Simulation summary

gas-phase dissociative ionization e⁻ + Mg(NEt2)(OH) → Mg(OH)⁺ + NEt2 + 2 e⁻ by B2GP-PLYP-D3(BJ)//ωB97X-D3(BJ) (remark: not checked against measurements) -> thermochemical onset at 0 K 10.46 eV
Fe(CO)2⁺ formation from gas-phase FeF(CO)2 (e⁻ + FeF(CO)2 → Fe(CO)2⁺ + F + 2e⁻) by B2GP-PLYP-D3(BJ)//ωB97X-D3(BJ) (remark: not checked against measurements; a ground state's spin is unsure; spin-contaminated) -> thermochemical onset at 0 K 11.01 eV
gas-phase dissociative electron attachment e⁻ + Si(OMe)3(OEt) → Si(OMe)2(OEt)⁻ + OCH3 by r2SCAN-D4//ωB97X-D3(BJ) (remark: not checked against measurements) -> thermochemical onset at 0 K 3.72 eV
gas-phase dissociative electron attachment e⁻ + SnH2(NMe3) → SnH(NMe3)⁻ (as loosely held pieces) + H by PBE0-D3(BJ)//ωB97X-D3(BJ) (remark: not checked against measurements) -> thermochemical onset at 0 K 2.15 eV
gas-phase dissociative electron attachment e⁻ + AlH3(SMe2) → AlH2(SMe2) + H⁻ by B2GP-PLYP-D3(BJ)//ωB97X-D3(BJ) (remark: not checked against measurements) -> thermochemical onset at 0 K 3.08 eV
gas-phase ion-pair dissociation e⁻ + InCl2(AsH3) → InCl(AsH3)⁺ + Cl⁻ + e⁻ by B2GP-PLYP-D3(BJ)//ωB97X-D3(BJ) (remark: not checked against measurements) -> thermochemical onset at 0 K 6.82 eV
gas-phase ion-pair dissociation e⁻ + CCl2I2 → CCl2I⁺ + I⁻ + e⁻ by PBE0-D3(BJ)//ωB97X-D3(BJ) (remark: not checked against measurements) -> thermochemical onset at 0 K 6.37 eV
gas-phase EI fragmentation pathway Fe(CO)(NO) + e⁻ → [Fe(NO)]⁺ + CO + 2e⁻ by CCSD(T)//ωB97X-D3(BJ) (remark: not checked against measurements; some of this molecule's thresholds have a large triples correction) -> thermochemical onset at 0 K 8.59 eV
gas-phase ion-pair dissociation e⁻ + B2Cl4 → BCl2BCl⁺ + Cl⁻ + e⁻, parent molecule: diboron tetrachloride by B2GP-PLYP-D3(BJ)//ωB97X-D3(BJ) (remark: not checked against measurements) -> thermochemical onset at 0 K 8.71 eV
the gas-phase dissociative ionization e⁻ + YCl2(OMe) → YCl(OMe) + Cl⁺ + 2 e⁻ by B2GP-PLYP-D3(BJ)//ωB97X-D3(BJ) (remark: not checked against measurements) -> thermochemical onset at 0 K 18.13 eV
the gas-phase dissociative electron attachment e⁻ + nPrCHO → CH3CH2CH2CO + H⁻, parent molecule: butanal by PBE0-D3(BJ)//ωB97X-D3(BJ) (remark: not checked against measurements) -> thermochemical onset at 0 K 3.06 eV
gas-phase dissociative ionization e⁻ + MoCpCl → MoCl + Cp⁺ + 2 e⁻ by r2SCAN-D4//ωB97X-D3(BJ) (remark: not checked against measurements) -> thermochemical onset at 0 K 11.79 eV
gas-phase DEA reaction NbOF + e⁻ → NbO⁻ + F by ωB97M-V//ωB97X-D3(BJ) (remark: not checked against measurements) -> thermochemical onset at 0 K 4.70 eV
gas-phase dissociative ionization e⁻ + WF5(NHMe) → WF4(NHMe)⁺ + F + 2 e⁻ by r2SCAN-D4//ωB97X-D3(BJ) (remark: not checked against measurements) -> thermochemical onset at 0 K 12.68 eV
the gas-phase ion-pair formation e⁻ + Nb(NtBu)Br3 → Nb(NtBu)Br2⁺ + Br⁻ + e⁻ by PBE0-D3(BJ)//ωB97X-D3(BJ) (remark: not checked against measurements) -> thermochemical onset at 0 K 8.10 eV
gas-phase dissociative ionization e⁻ + TiCl3(OMe) → TiCl2(OMe) + Cl⁺ + 2 e⁻ by r2SCAN-D4//ωB97X-D3(BJ) (remark: not checked against measurements) -> thermochemical onset at 0 K 17.31 eV
gas-phase DEA reaction e⁻ + ZrS → Zr + S⁻ by B2GP-PLYP-D3(BJ)//ωB97X-D3(BJ) (remark: not checked against measurements; a ground state's spin is unsure; an atom's spin-orbit lowering may be too small) -> thermochemical onset at 0 K 3.65 eV
MoF4⁺ formation from gas-phase MoF5 (e⁻ + MoF5 → MoF4⁺ + F + 2e⁻) by PBE0-D3(BJ)//ωB97X-D3(BJ) (remark: not checked against measurements) -> thermochemical onset at 0 K 13.41 eV
gas-phase dissociative electron attachment e⁻ + Fe(CO)3(SMe2) → Fe(CO)3⁻ + Me2S by B2GP-PLYP-D3(BJ)//ωB97X-D3(BJ) (remark: not checked against measurements; a ground state's spin is unsure; spin-contaminated) -> thermochemical onset at 0 K -0.46 eV
gas-phase dissociative ionization e⁻ + Ti(OMe) → Ti⁺ + OCH3 + 2 e⁻ by CCSD(T)//ωB97X-D3(BJ) (remark: not checked against measurements; a ground state's spin is unsure) -> thermochemical onset at 0 K 10.97 eV
gas-phase dissociative electron attachment e⁻ + GaMe3(OH2) → GaMe3⁻ + H2O by CCSD(T)//ωB97X-D3(BJ) (remark: not checked against measurements) -> thermochemical onset at 0 K 0.50 eV
C2F5⁺ formation from gas-phase C2F5Cl (e⁻ + C2F5Cl → C2F5⁺ + Cl + 2e⁻), parent molecule: chloropentafluoroethane by CCSD(T)//ωB97X-D3(BJ) -> thermochemical onset at 0 K 12.88 eV
electron-impact dissociative attachment of MoH2Cl gas forming MoH2 and Cl⁻ by ωB97M-V//ωB97X-D3(BJ) (remark: not checked against measurements) -> thermochemical onset at 0 K 0.39 eV
the gas-phase dissociative ionization e⁻ + Hf(GeH3)Cl3 → Hf(GeH3)Cl2⁺ + Cl + 2 e⁻ by ωB97M-V//ωB97X-D3(BJ) (remark: not checked against measurements) -> thermochemical onset at 0 K 12.79 eV